With DFT-r2SCAN, we obtain for Ba2Zn3Ga5 (space group P-4m2) a reflectance dip wavelength of 470 nm and a dip reflectance of 55 %.